{"formula": "α-cristobalite SiO2(101) with 4.9 single silanols per nm²", "case": "reaction O-GeCl3* + H2O → O-GeCl2(OH)* + HCl (co-reactant's ligand exchange; following O-H* + GeCl4 → O-GeCl3* + HCl; the grafted Ge is bonded to one O of the surface), 1.63 nm² cell", "xc": "rev-vdW-DF2//r²SCAN+rVV10", "remark": "r2SCAN+rVV10 missed its lab check on barriers", "activation barrier (from the adsorbed state) [eV]": 0.80, "transition-state energy (relative to the separated reactants) [eV]": 0.12, "reverse barrier (from the adsorbed products) [eV]": 0.49}
{"formula": "germanium (100) surface in the 2×1 reconstruction with one hydrogen atom at each end of every dimer", "case": "etch step (*Ge)2(*GeH)GeCl + HCl(g) → (*Ge)2GeCl2 + *GeH2 (HCl breaking the Ge-Ge dimer bond), computational cell spanning 1.28 nm² in the surface plane", "xc": "HSE06-D3(BJ)//r²SCAN+rVV10", "remark": "r2SCAN+rVV10 missed its lab check on barriers", "activation barrier (from the adsorbed state) [eV]": 1.63, "transition-state energy (relative to the separated reactants) [eV]": 1.34, "reverse barrier [eV]": 1.44}
{"formula": "bare TiO2 anatase (001)", "case": "etch step NF3(g) → 2 F (each on 1 Ti) + NF (on 1 O), with the surface's Ti-O and Ti-O parted (NF3 breaking its N-F bond), simulation cell with a 1.28 nm² cross-section parallel to the surface", "xc": "RPBE//r²SCAN+rVV10", "remark": "not checked against measurements; the surface is metastable, as it has a lower form", "activation barrier (from the adsorbed state) [eV]": 0.34, "transition-state energy (relative to the separated reactants) [eV]": 0.57, "reverse barrier [eV]": 5.04, "overall barrier (largest rise from any state to a later one) [eV]": 0.57}
{"formula": "hydrogen-passivated (2×1) reconstruction of the silicon (001) surface, outside the reaction site", "case": "reaction PHC(CH3)3* → PH2* + CH2C(CH3)2(g) (β-hydride elimination; the group's β H atom goes to the P atom that bore the alkyl) at the two atoms of one dimer (Si-PHC(CH3)3 and Si-H), cell cross-section 2.36 nm² parallel to the surface", "xc": "RPBE//r²SCAN+rVV10", "remark": "not checked against measurements; a lower path may exist; a structure isn't fully relaxed", "activation barrier [eV]": 1.85, "reverse barrier (from the adsorbed products) [eV]": 1.44}
{"formula": "fluorinated α-Al2O3(0001), with 15.3 F per nm²", "case": "ligand transfer F* + AlCl3 → Cl* + AlFCl2, which hands Cl to a top Al atom (originally bonded to 3 O and 3 F), 1.37 nm² cell", "xc": "RPBE//r²SCAN+rVV10", "remark": "r2SCAN+rVV10 missed its lab check on barriers; a surface atom is also pulled from its site", "activation barrier (from the adsorbed state) [eV]": 1.60, "reverse barrier (from the adsorbed products) [eV]": 0.91}
{"formula": "bare RuO2(110)", "case": "etch step SF6(g) → 2 F (each on 1 Ru) + SF4 (near the surface, with no covalent bond to it) (SF6 breaking its S-F bond), 1.18 nm² cell", "xc": "RPBE//r²SCAN+rVV10", "remark": "not checked against measurements; its electronic state is in doubt; r2SCAN+rVV10's magnetism here may be an artefact", "activation barrier (from the adsorbed state) [eV]": 0.22, "transition-state energy (relative to the separated reactants) [eV]": 0.59, "reverse barrier [eV]": 1.93, "overall barrier (largest rise from any state to a later one) [eV]": 0.59}
{"formula": "β-ZrF4 (-111) facet", "case": "ligand transfer F* + SnCl4 → Cl* + SnFCl3, which hands Cl to a top Zr atom (originally bonded to 6 F), simulation cell with a 1.80 nm² cross-section parallel to the surface", "xc": "rev-vdW-DF2//r²SCAN+rVV10", "remark": "r2SCAN+rVV10 missed its lab check on barriers; a lower path may exist; the saddle may be that of another motion", "activation barrier (from the adsorbed state) [eV]": 0.73, "transition-state energy (relative to the separated reactants) [eV]": 0.31, "reverse barrier (from the adsorbed products) [eV]": 0.18, "overall barrier (largest rise from any state to a later one, desorption included) [eV]": 1.04}
{"formula": "clean β2(2×4)-reconstructed InAs(001)", "case": "reaction Ga(C2H5)3(g) → Ga(C2H5)2* + C2H5* (dissociative adsorption) at the two atoms of one dimer (bare As and bare As), top-dimer site, 2.96 nm² simulation cell", "xc": "RPBE//r²SCAN+rVV10", "remark": "r2SCAN+rVV10 missed its lab check on barriers", "activation barrier (from the adsorbed state) [eV]": 1.19, "transition-state energy (relative to the separated reactants) [eV]": 1.53, "reverse barrier [eV]": 1.77, "overall barrier (largest rise from any state to a later one) [eV]": 1.53}
{"formula": "amorphous Si3N4 surface terminated with 4.3 NH2 and 4.3 NH per nm²", "case": "etch step (*N)3Si(OH) + H2O(g) + H2O(g) → (*N)2Si(OH)2 + *NH + H2O(g) (H2O breaking the Si-N back bond, with a second H2O as the proton's relay), Si site with initial bond lengths Si-O 1.65 Å and Si-N 1.74, 1.75, 1.77 Å, breaking the 1.75 Å bond, 1.16 nm² cell", "xc": "r²SCAN+rVV10", "remark": "this method missed its lab check on barriers; a lower path may exist; its edge-sharing tetrahedra may be unusually reactive; one patch of a glass that a learned potential made; one site of one small amorphous model; the surface is metastable, as it has a lower form", "activation barrier (from the adsorbed state) [eV]": 2.84, "transition-state energy (relative to the separated reactants) [eV]": 1.54, "reverse barrier (from the adsorbed products) [eV]": 2.76}
{"formula": "(10-14) MgCl2", "case": "ligand transfer Cl* + Htfac → tfac* + HCl (tfac = trifluoroacetylacetonate), which hands tfac to a top Mg atom (originally bonded to 5 Cl), simulation cell with a 1.56 nm² cross-section parallel to the surface", "xc": "RPBE//r²SCAN+rVV10", "remark": "r2SCAN+rVV10 missed its lab check on barriers; a higher saddle may lie on the way; a lower path may exist; the saddle may be that of another motion", "activation barrier (from the adsorbed state) [eV]": 0.71, "transition-state energy (relative to the separated reactants) [eV]": 0.67, "reverse barrier (from the adsorbed products) [eV]": 0.01}
{"formula": "bare GaP(110)", "case": "etch step (*P)2(*PBr)GaBr → the surface without it + GaBr(g) (GaBr leaving; once the site has reacted with 1 Br2), 1.25 nm² cell", "xc": "r²SCAN+rVV10", "remark": "not checked against measurements; a spin crossing wasn't calculated; a structure isn't fully relaxed; it's only for a move to another site; its electronic state is in doubt; the saddle may be that of another motion", "activation barrier [eV]": 2.98, "reverse barrier (from the adsorbed products) [eV]": 1.15}
{"formula": "bixbyite In2O3(111) with a bridging hydroxyl coverage of 3.4 OH/nm²", "case": "reaction O-H* + Sn(OMe)4 → O-Sn(OMe)3* + MeOH (first ligand exchange), cell cross-section 1.78 nm² parallel to the surface", "xc": "HSE06-D3(BJ)//r²SCAN+rVV10", "remark": "r2SCAN+rVV10 missed its lab check on barriers; a lower path may exist; the saddle may be that of another motion", "activation barrier (from the adsorbed state) [eV]": 1.26, "transition-state energy (relative to the separated reactants) [eV]": -2.18, "reverse barrier (from the adsorbed products) [eV]": 0.23, "overall barrier (largest rise from any state to a later one, desorption included) [eV]": 1.65}
{"formula": "Si0.5Ge0.5(100)-(2×1):Cl (one Cl per dimer atom)", "case": "etch step (*Si)2GeCl2 → the surface without it + GeCl2(g) (GeCl2 leaving; once the site has reacted with 1 HCl), at the Ge that starts bonded to Cl at 2.17, Cl at 2.19, Si at 2.41 and Si at 2.43 Å, whose 2.43 Å bond breaks, whose 2.41 Å bond breaks, 1.22 nm² cell", "xc": "rev-vdW-DF2//r²SCAN+rVV10", "remark": "r2SCAN+rVV10 missed its lab check on barriers; includes the strain of a crowded layer; one random arrangement of the alloy", "activation barrier [eV]": 1.22, "reverse barrier (from an intermediate) [eV]": 0.82, "overall barrier (largest rise from any state to a later one, desorption included) [eV]": 1.56}
{"formula": "otherwise bare GaN (10-10) face strained −1.5% parallel to the surface", "case": "reaction CH3* + H* → CH4(g) (recombinative desorption) at two bonded surface atoms (Ga-CH3 and N-H), cell cross-section 1.28 nm² parallel to the surface", "xc": "HSE06-D3(BJ)//r²SCAN+rVV10", "remark": "r2SCAN+rVV10 missed its lab check on barriers", "activation barrier [eV]": 2.48, "reverse barrier (from the adsorbed products) [eV]": 1.00}
{"formula": "Si-rich hydrogenated amorphous silicon nitride (a-SiN:H, 13 at.% H, Si52N56H16 supercell)", "case": "reaction Si-H + HBr → Si-Br + H2 of one molecule with one Si-H bond, representative 1.48 Å bond, attacked Si with 1 H, 2 N and 1 Si neighbours, leaving H with 1 Si neighbours", "xc": "PBE0-D3(BJ) on r²SCAN+rVV10 geometries", "remark": "barely checked against measurements; the glass is a bond-switching model; other bonds change too; probably about 0.2 eV too low, to judge by coupled cluster on molecules; the highest of 3 saddles; the molecule is no longer intact at the start; a higher saddle may lie on the way", "activation barrier (from the molecule's lowest state beside the bond) [eV]": 1.80}
{"formula": "(001)-(2×1) surface of Ge, clean away from the reaction site", "case": "reaction Cl* + H* → HCl(g) (recombinative desorption) at facing atoms of two dimer rows (Ge-Cl and Sn-H), cell cross-section 2.56 nm² parallel to the surface", "xc": "rev-vdW-DF2//r²SCAN+rVV10", "remark": "r2SCAN+rVV10 missed its lab check on barriers", "activation barrier [eV]": 0.85, "reverse barrier (from the adsorbed products) [eV]": 0.18, "overall barrier (largest rise from any state to a later one, desorption included) [eV]": 0.97}
{"formula": "GaAs(110) clean surface", "case": "reaction Te (adatom) + As (top layer) → Te (top layer) + As (adatom) (an adatom's exchange into the top layer), cell cross-section 1.35 nm² parallel to the surface", "xc": "RPBE//r²SCAN+rVV10", "remark": "not checked against measurements", "activation barrier [eV]": 0.77, "reverse barrier [eV]": 0.64}
{"formula": "otherwise clean (10-10)-oriented InN surface", "case": "reaction OH* → O* + H* (decomposition of an adsorbed fragment; the group's H moves to a surface N atom that is three or more bonds from its site, and its O atom bonds to a surface In atom that is two bonds from its site) at two bonded surface atoms (In-OH and N-H), cell cross-section 1.61 nm² parallel to the surface", "xc": "HSE06-D3(BJ)//r²SCAN+rVV10", "remark": "r2SCAN+rVV10 missed its lab check on barriers", "activation barrier [eV]": 1.12, "reverse barrier [eV]": 0.70}
{"formula": "hydroxylated wurtzite ZnO(0001) with 5.6 bridging OH/nm²", "case": "reaction O-Sn(NMe2)3* + H2O → O-Sn(NMe2)2(OH)* + HNMe2 (co-reactant's ligand exchange; following O-H* + Sn(NMe2)4 → O-Sn(NMe2)3* + HNMe2; the grafted Sn is bonded to one O and one OH of the surface), cell cross-section 1.08 nm² parallel to the surface", "xc": "HSE06-D3(BJ)//r²SCAN+rVV10", "remark": "r2SCAN+rVV10 missed its lab check on barriers; a higher saddle may lie on the way; the barrier may be largely the molecule's release from another site; the polar slab has an unscreened field", "activation barrier (from the adsorbed state) [eV]": 1.35, "transition-state energy (relative to the separated reactants) [eV]": 0.07, "reverse barrier (from the adsorbed products) [eV]": 1.15}
{"formula": "Ag(111) clean surface", "case": "reaction ZnEt2 → ZnEt* + Et* (dissociative adsorption), cell cross-section 1.15 nm² parallel to the surface", "xc": "RPBE//r²SCAN+rVV10", "remark": "r2SCAN+rVV10 missed its lab check on barriers", "activation barrier (from the adsorbed state) [eV]": 0.28, "transition-state energy (relative to the separated reactants) [eV]": 0.82, "reverse barrier [eV]": 0.14, "overall barrier (largest rise from any state to a later one) [eV]": 0.82}
{"formula": "rutile SnO2(110), hydroxylated with 4.7 terminal OH/nm² and 4.7 bridging OH/nm²", "case": "reaction O-H* + InCp → O-In* + CpH (first ligand exchange), cell cross-section 1.29 nm² parallel to the surface", "xc": "rev-vdW-DF2//r²SCAN+rVV10", "remark": "r2SCAN+rVV10 missed its lab check on barriers; a higher saddle may lie on the way; sensitive to the slab's thickness; the path was followed in a higher electronic state", "activation barrier (from the adsorbed state) [eV]": 1.23, "transition-state energy (relative to the separated reactants) [eV]": -0.32, "reverse barrier (from the adsorbed products) [eV]": 0.47}